Computed values

| formula | symmetry | case | functional | remark | result |
|---|---|---|---|---|---|
| zinc blende AlN with Ga on 16.7% of the cation sites | - | stress-free, one quasi-random Al40Ga8N48 cell | HSE06 on r2SCAN+rVV10 geometries | not checked against measurements | valence band offset relative to the wurtzite phase (anion-aligned) -0.12 eV; conduction band minimum relative to that of the wurtzite phase, anion-aligned -0.76 eV |
| low-density a-InGaZnO4 model with ρ = 5.53 g·cm⁻³ | - | Zn atom (bonded to 5 O; 4.00 Å from the defect) at interstitial H (charge -1; as H on metal; nearest metals In at 2.0 Å, In at 2.0 Å, Zn at 2.4 Å, Zn at 2.9 Å and In at 3.1 Å) | DFT (r2SCAN) | such values missed their lab check; a learned potential made the glass; usually not the lowest form at this charge | ⁶⁷Zn NQCC (C_Q) -16.5 MHz; EFG tensor asymmetry 0.64 |
| dissociation of adsorbed AlCl2 into AlCl* and Cl* on Al-terminated θ-CuAl2(001) | - | - | harmonic transition-state theory on r2SCAN+rVV10//rev-vdW-DF2 | the same calculation in rev-vdW-DF2 missed its lab check on barriers | log10 k_fwd (s⁻¹) at 200 °C 6.9; log10 k_fwd (s⁻¹) at 300 °C 8.0; log10 k_fwd (s⁻¹) at 400 °C 8.7; lg(k_rev/s⁻¹) at 300 °C, site-normalised, unit coverages 10.6 |
| bare Ru(0001) slab | - | bis(cyclopentadienyl)ruthenium adsorbed on a full inhibitor layer of (dimethylamino)trimethylsilane (bound by SiMe3(NMe2) → SiC5H14N* + ½ H2; 1.9 per nm²), less one molecule per cell,, lateral cell area 1.57 nm², under 10 Pa of gas | transition-state theory on optB88-vdW//r2SCAN+rVV10 | not checked against measurements; with estimated vibrations | log10(equilibrium coverage) of the molecularly adsorbed species at 250 °C, as a fraction of sites and with reactions neglected -4.2 |
| reaction SiCH3* → CH3* + Si* on Si-terminated PtSi(011) (axes b < a < c) | - | - | optB88-vdW//rev-vdW-DF2 | not checked against measurements | reaction energy E_rxn, non-interacting separate adsorbates -0.29 eV |
| bare W(110) slab | - | HfI4 adsorbed, lateral cell area 1.13 nm², under 10 Pa of gas | transition-state theory on optB88-vdW//r2SCAN+rVV10 | not checked against measurements | log10(equilibrium coverage) of the molecularly adsorbed species at 250 °C, as a fraction of sites and with reactions neglected 0.0 |
| the aqueous cleavage of the Sn-O bond of Sn(OH)3-OSn(OH)3 (a cluster model of SnO2) by OH⁻ | - | 2 further explicit waters, etchant at 1 mol/L, hydrolysis | ωB97M-V/SMD//B3LYP-D4 | this method missed its lab check; the metal has fewer neighbors than in many solids, so may react far more easily than its film; the metal may hold too few waters; ωB97M-V's barriers on metals are below measured ones; forms with a further bridge, which can be much lower, were left out | gas-phase electronic energy component of the Gibbs free energy of activation at 25 °C 31.4 kJ mol⁻¹; implicit solvation contribution to the free energy barrier at 25 °C 10.8 kJ mol⁻¹; zero-point energy contribution to the Gibbs free energy of activation at 25 °C 1.3 kJ mol⁻¹; thermal enthalpy term in the activation free energy at 25 °C -4.0 kJ mol⁻¹; −TΔ‡S (25 °C) 8.6 kJ mol⁻¹ |
| scandium-doped ZrO2, antipolar orthorhombic phase (Pbca), 6.25% of cation sites doped, 1.56% of oxygen sites vacant as compensation | - | film constrained in plane to the (111) net of the polar phase, biaxially strained by 0%, own lowest-energy orientation, alloy modeled by one Zr30Sc2O63 SQS | r2SCAN+rVV10 | - | cell volume normalized per cation site 33.74 Å^3; σin-plane, mean (+ tensile, − compressive) 0.7 GPa |
| zinc(II) oxide | P6_3mc | In replacing Zn at the I1 fault, (0001) plane,, in the q = +1 charge state | HSE06 on r2SCAN geometries | not checked against measurements | dopant segregation energy at the site closest to the fault plane, taken from the side of the polar fault with the lower dopant energy, negative values meaning segregation is favored 0.009 eV; dopant segregation energy at the most favorable site near the fault, taken from the side of the polar fault with the lower dopant energy, negative values meaning segregation is favored -0.006 eV |
| non-crystalline In-Zn oxide of metal composition In:Zn = 1:2 | - | H atom (neighbours Zn at 1.76 Å (which has 4 O), Zn at 1.78 Å (3 O); nearest O at 2.35 and 2.64 Å) with the most spin in its sphere at interstitial H (charge 0; as H on metal; nearest metals Zn at 1.8 Å, Zn at 1.8 Å, In at 3.0 Å, In at 3.1 Å and Zn at 3.2 Å) | DFT (r2SCAN) | a learned potential made the glass; the structure isn't a minimum in HSE06; this form is never the stable one in HSE06 | one-third of the trace of the ¹H hyperfine tensor 665 MHz; ¹H hyperfine coupling tensor principal component (smallest in magnitude) 663 MHz; ¹H hyperfine coupling tensor principal component (intermediate in magnitude) 664 MHz; principal hyperfine parameter Aii of ¹H (largest in magnitude) 667 MHz |
| gas-phase reaction InH2(OiPr) → InH(OiPr) + H | - | - | CCSD(T)//PBE0-D3(BJ) | not checked against measurements | bond dissociation enthalpy, ΔH_298 292.1 kJ mol⁻¹ |
| cleavage of the Si–N bond of the silicon nitride cluster model Si(NHSiH3)3-NH2 by H3PO4 in aqueous solution | - | associative attack at 1 molar etchant, with 3 more water molecules included explicitly | PBE0-D3(BJ)/SMD//B3LYP-D4 | this method missed its lab check; the change with temperature is unreliable; ωB97M-V's Si-N barriers are far below those from measured etch rates | per-bond log10 TST rate (rate in s⁻¹) for 1 M etchant at T = 80 °C 8.3; per-bond log10 TST rate (rate in s⁻¹) for 1 M etchant at T = 160 °C 7.3 |
| gaseous CuCl(OH) | - | name: chloro(hydroxo)copper | ωB97X-D3(BJ) | - | energy of zero-point vibrations 0.365 eV |
| the reaction SiClN(CH3)2* → N(CH3)2* + SiCl* on Si-terminated ZrSi2(021) (axes c < a < b) | - | - | r2SCAN+rVV10//rev-vdW-DF2 | not checked against measurements | reaction energy E_rxn, non-interacting separate adsorbates -0.83 eV |
| strained Si(001)-2x1:H (+1.5% in-plane, negative for compression) | - | reaction SiH4(g) + H* → SiH3* + H2(g) (exchange with a surface group; the molecule's Si atom gives one of its own H atoms to the leaving group, and takes the surface's) at a surface Si atom, surface supercell of 2.44 nm² | transition-state theory on HSE06-D3(BJ)//r2SCAN+rVV10 | not checked against measurements | log10(rate/s⁻¹) per free site from the gas at 1 Torr, 400 °C -10.9; log10(rate/s⁻¹) per free site from the gas at 1 Torr, 600 °C -7.1; log10(rate/s⁻¹) per free site from the gas at 1 Torr, 800 °C -4.6; log10(rate/s⁻¹) per free site from the gas at 1 Torr, 1000 °C -2.9; log10[k(400 °C)/s⁻¹], starting from the adsorbed state -4.1; log10[k(600 °C)/s⁻¹], starting from the adsorbed state 0.0 |
| OH-terminated amorphous Ta2O5 (4.7 OH nm⁻²) | - | reaction [C4H9S]* + Hf(NMe2)4 → NMe2* + [C4H9S]Hf(NMe2)3 (Hf(NMe2)4 = tetrakis(dimethylamido)hafnium) at a full inhibitor layer of butanethiol (bound by BuSH + OH* → C4H9S* + H2O; 3.1 per nm²), less one molecule per cell,, lateral cell area 1.27 nm², under 10 Pa of gas | transition-state theory on optB88-vdW//r2SCAN+rVV10 | not checked against measurements; no saddle was found; one patch of a glass that a learned potential made; the products lie above the transition state; the slab has a lower form; with estimated vibrations | log10 of the site-normalized net reaction rate in s⁻¹ at 150 °C, with competing channels neglected 4.1; log10 of the site-normalized net reaction rate in s⁻¹ at 250 °C, with competing channels neglected 4.1; log10 of the site-normalized net reaction rate in s⁻¹ at 350 °C, with competing channels neglected 4.0 |
| HfAl | Cmcm | disorder due to antisite defects, long-range order parameter S = 0.00, with 1 fully ordered and 0 fully disordered | DFT (PBEsol) | the lattice partly rebuilt itself on relaxing; a cell changed shape, which a film might not allow | mass per unit volume 9.11 g/cc; volume dilatation referred to a perfect lattice of as many sites (uncertain by no less than 0.5 percentage points) 1.4 % |
| low-density non-crystalline SiO2 | - | reaction Si-O + H2O → Si-OH + H-O of one molecule with one Si-O bond, in the pre-reactive complex for attack at Si in 4-fold O coordination, at a typical 1.63 Å bond to a leaving O that links 2 Si at an angle of 136° | r2SCAN+rVV10 | the glass is a bond-switching model | distance of the departing oxygen atom from the attacked silicon atom 1.63 angstrom; Si–O distance (attacked atom to the molecule's O) 3.32 angstrom; r(O_mol···H_transferred) 0.97 angstrom; distance of the transferred hydrogen atom from the leaving oxygen atom 2.97 angstrom |
| neutral Ti atom interacting with a neutral Mo atom in vacuum | - | most stable electronic state found within the spin-unrestricted approach | scalar-relativistic r2SCAN | - | mean-square total spin ⟨S²⟩ at a distance of 2 Å 2.41 |
| EtNH2 adsorbed on bare RuAl(110) | - | 1.00 intact molecules per nm² | r2SCAN+rVV10 | - | minimum N-Ru distance between adsorbate N and surface Ru 2.23 angstrom; largest change in C-H bond length on adsorption 0.020 angstrom; largest change in C-N bond length on adsorption 0.018 angstrom |
| Si-doped antipolar orthorhombic Pbca ZrO2 with 6.25% of the cation sites occupied by Si | - | film constrained in plane to the (001) net of the polar phase, biaxially strained by +1%, own lowest-energy orientation, alloy modeled by one Zr30Si2O64 SQS | HSE06 on r2SCAN+rVV10 geometries | not checked against measurements | theoretical energy band gap (counting any defect levels) 5.09 eV |
| bare Mo(110) slab | - | H2O adsorbed on a full inhibitor layer of butylphosphonic acid (bound by BuPO3H2 → PC4H10O3* + ½ H2; 5.9 per nm²), supercell area of 1.54 nm² | r2SCAN+rVV10 | includes a rearrangement of the surface | change in the cell's dipole moment on adsorption (positive if its positive end points outward) -0.34 e Å; adsorption-induced work function change 0.40 eV; zero-point correction to the adsorption energy, ΔE_ZPE 0.04 eV; harmonic adsorption entropy at 250 °C and 1 bar -95 J/(mol K) |
| chlorine-terminated rutile TiO2 (110) facet with 2.6 bridging and 2.6 singly coordinated Cl per nm² | - | etch step *TiCl2 + *O + HF(g) + HF(g) → *TiCl2-F + *O-H + HF(g) (HF splitting its H-F bond over TiCl2 and O, with a second HF as the proton's relay), site with one Ti initially coordinated to four O (1.83, 1.84, 1.96, 2.01 Å) and two Cl (2.47, 2.50 Å), 1.15 nm² surface cell | ωB97M-V//r2SCAN+rVV10 | not checked against measurements; includes the strain of a crowded layer; sensitive to the slab's thickness | pre-reaction coadsorption energy of both molecules, negative when bound -1.78 eV |
| a-In–Ga–Zn–O with cation ratio In:Ga:Zn = 1:1:4 | - | O atom (bonded to 3 In and 1 Ga; 2.83 Å from the defect) at an O vacancy (charge +2; the missing O was bonded to 1 In and 3 Zn; nearest metals Zn at 2.4 Å, Zn at 2.4 Å, Zn at 2.4 Å, In at 2.6 Å and Zn at 3.1 Å) | DFT (r2SCAN) | not checked against measurements; a learned potential made the glass; includes a lasting rearrangement of the glass; without the cell's charged background, about 0.2 eV higher per unit of positive charge; with the core hole its sign may differ | initial-state oxygen 1s core-electron binding energy minus its mean value in the film without defects 0.42 eV; O 1s binding energy shift without final-state effects, relative to the same atom in the absence of the defect 0.31 eV |
| clean (100) surface of TiN | - | reaction [C4H10O3P]* + Ru(chd)(CO)3 → [C4H10O3P]Ru(chd)(CO)2* + CO (Ru(chd)(CO)3 = tricarbonyl(1,3-cyclohexadiene)ruthenium) at a full inhibitor layer of butylphosphonic acid (bound by BuPO3H2 → PC4H10O3* + ½ H2; 5.6 per nm²), less one molecule per cell,, lateral cell area 1.78 nm², under 10 Pa of gas | transition-state theory on rev-vdW-DF2//r2SCAN+rVV10 | not checked against measurements; from a constrained structure, not a true saddle; with estimated vibrations | decadic logarithm of the rate coefficient in s⁻¹ for reaction out of the adsorbed state at 250 °C -32.8 |
| reaction AlH2(MeCp)* → AlH2* + (MeCp)* on Al/Sc-terminated Al3Sc(111) | - | - | harmonic transition-state theory on rev-vdW-DF2 | this method missed its lab check on barriers; DFT didn't follow the whole path | log10 k_fwd (s⁻¹) at 200 °C 10.4; log10 k_fwd (s⁻¹) at 300 °C 10.8; log10 k_fwd (s⁻¹) at 400 °C 11.1; lg(k_rev/s⁻¹) at 300 °C, site-normalised, unit coverages 3.1; log10 of the reactive uptake coefficient per gas-surface collision at T = 300 °C 0.0 |
| 4H-carborundum | P6_3mc | V_C-Ge_Si complex, 4H polytype, charge +2, on the C site with 4 Si at 1.89 Å and the Si site with 4 C at 1.89 to 1.90 Å, atom: Si with 3 C at 1.85 Å, 2.0 Å from the defect | DFT (r2SCAN) | the vacancy's electrons may be shared out unevenly | ground-state q_Bader(Si) 2.31 e; change in Si Bader charge relative to the perfect crystal -0.45 e |
| amorphous Al2O3 with 7.2 OH per nm² | - | reaction MoCl5 → MoCl4* + Cl* at a full inhibitor layer of butylphosphonic acid (bound by BuPO3H2 + OH* → PC4H10O3* + H2O; 5.4 per nm²), less one molecule per cell,, 1.11 nm² cell | HSE06-D3(BJ)//r2SCAN+rVV10 | not checked against measurements; a surface atom is drawn up, over an unknown barrier; one patch of a glass that a learned potential made; the reference layer relaxed to a lower form; the slab has a lower form | E(adsorbed products) − E(separated reactants) -1.22 eV |
| Al self-diffusion along the Σ11 (113)[1-10] symmetric tilt grain boundary in fcc Al | - | - | DFT (PBEsol) | the same calculation in r2SCAN missed its lab check | sum of migration energy along [1-10] and any defect formation energy 0.88 eV; sum of migration energy along [33-2] and any defect formation energy 1.25 eV |
| a-In–Ga–Zn–O with cation ratio In:Ga:Zn = 3:1:2 | - | Zn atom (bonded to 5 O at 2.00 to 2.17 Å), non-defective cell, melt-quench realization 3 | r2SCAN with semicore states | such values missed their lab check; a learned potential made the glass; the sign means little, as η is near 1 | ⁶⁷Zn NQCC (C_Q) -18.1 MHz |
| an O vacancy near the interface of amorphous Al2O3 on bixbyite In2O3(001) | - | 4.7 Å into the bixbyite In2O3 from interface 1, at a site bonded to 4 In | hybrid DFT (HSE06) | one site in one model; shallow levels aren't counted | energetically favoured defect charge with the Fermi level at the VB edge of bixbyite-type In2O3 2 e; thermodynamically stable charge state q at EF = Ec of bixbyite In2O3 1 e |
| gas-phase reaction between SiH2I2 and SiH3 yielding SiH2I and SiH3I by abstraction | - | - | PW6B95-D3(BJ)//ωB97X-D3(BJ) | - | ΔH of reaction at 298 K -10.0 kJ mol⁻¹ |